HSE12s gives ordered Cd0.6Zn0.4Se0.6S0.2Te0.2 in Cm (uniaxial strain ε = +2% along [010]) a calculated minimum direct energy gap of 1.498 eV, a strain energy of 1.856 meV atom⁻¹ and a uniaxial stress (tension positive) of 1.099 GPa.